Relaxed structures from a DFT study of Al at the coincidence interface of Cu(111) with β-Si3N4(0001)

They can include metastable forms and reference structures, such as a clean host or a free molecule. Learned potentials proposed many of the starting structures, and made any amorphous part.

A slab (AlCu60N32Si24), relaxed in r2SCAN with the first 23 atoms held:
117
Lattice="7.5849 0 0 -3.7924 6.5687 0 0 0 37.65" pbc="T T F"
N 2.398 0.211 15.464
N 6.218 1.977 15.464
Si 0.215 2.674 15.516
N 0.006 4.386 15.549
N 2.779 4.402 15.464
Si -1.581 5.061 15.516
Si 1.384 5.423 15.516
Si 2.376 1.151 16.909
Si 5.415 1.488 16.909
N 1.024 2.183 16.947
N 3.798 2.197 16.91
Si 3.604 3.951 16.909
N -2.411 4.607 16.947
N 1.406 6.37 16.947
Cu 0.073 2.856 18.585
Cu -1.353 5.094 18.585
Cu 1.298 5.21 18.585
Cu 3.698 0.677 18.944
Cu 5.165 2.87 18.944
Cu 2.532 3.043 18.944
Cu 1.276 0.68 18.962
Cu 6.373 0.77 18.962
Cu 3.747 5.14 18.962
N 0.124 5.177 6.33
Al 1.059 3.586 6.419
Si 0.323 1.403 6.619
Si -1.574 5.295 6.626
N 1.742 0.375 6.788
N 6.24 0.969 6.779
N 2.599 4.559 6.822
Si 1.612 5.954 6.938
N 3.765 2.251 7.993
Si 3.599 3.995 8.097
N -2.326 4.567 8.109
Si 2.354 1.237 8.191
Si 5.317 1.499 8.246
N 0.944 2.302 8.154
N 1.115 6.446 8.489
N 2.302 0.261 9.625
N 6.181 1.992 9.65
N 2.815 4.441 9.627
Si -1.598 5.09 9.62
Si 0.158 2.705 9.657
N -0.024 4.396 9.679
Si 1.359 5.399 9.765
Si 2.378 1.179 11.104
Si 5.365 1.512 11.125
N 0.986 2.203 11.101
N 3.779 2.197 11.057
Si 3.599 3.924 11.093
N -2.41 4.63 11.091
N 1.416 6.362 11.187
N 2.372 0.232 12.551
N 6.197 1.982 12.565
Si 0.196 2.684 12.581
N 0.002 4.396 12.587
N 2.794 4.392 12.561
Si -1.586 5.075 12.567
Si 1.395 5.413 12.62
Si 2.402 1.168 14.02
Si 5.381 1.513 14.028
N 1.004 2.186 14.024
N 3.794 2.193 14.026
Si 3.604 3.911 14.021
N -2.404 4.621 14.023
N 1.415 6.362 14.048
Cu 0.005 4.386 20.652
Cu -1.214 2.215 20.941
Cu 1.267 2.209 20.925
Cu -2.511 4.382 20.926
Cu 2.494 4.415 20.941
Cu -1.266 6.527 20.941
Cu 1.258 6.567 20.927
Cu 0.004 0.007 20.981
Cu 3.797 2.197 20.958
Cu 0.002 1.476 23.006
Cu 2.522 1.459 22.987
Cu 5.067 1.47 22.989
Cu -1.25 3.669 22.96
Cu 1.245 3.668 22.956
Cu 3.784 3.668 22.988
Cu -2.527 5.842 23.007
Cu -0.001 5.83 22.959
Cu 2.521 5.849 23.005
Cu 3.792 0.735 25.037
Cu -0.002 2.935 25.05
Cu 2.516 2.929 25.035
Cu 5.054 2.936 25.037
Cu 1.254 5.119 25.049
Cu 1.255 0.74 25.062
Cu 6.319 0.735 25.062
Cu -1.265 5.115 25.051
Cu 3.791 5.124 25.061
Cu 2.52 0.01 27.103
Cu 5.048 0.009 27.11
Cu 7.575 0.011 27.141
Cu -1.271 2.203 27.1
Cu 1.254 2.204 27.111
Cu 3.783 2.2 27.096
Cu -2.534 4.393 27.112
Cu -0.009 4.39 27.124
Cu 2.518 4.392 27.1
Cu 2.498 1.462 29.137
Cu 5.061 1.464 29.137
Cu 3.778 3.682 29.137
Cu -0.015 1.51 29.185
Cu -1.262 3.671 29.186
Cu 1.235 3.674 29.188
Cu -2.511 5.837 29.184
Cu -0.014 5.834 29.186
Cu 2.483 5.832 29.186
Cu 1.249 0.743 31.134
Cu 6.309 0.74 31.135
Cu 3.78 0.784 31.123
Cu 2.554 2.91 31.123
Cu 5.006 2.91 31.123
Cu 3.782 5.124 31.135
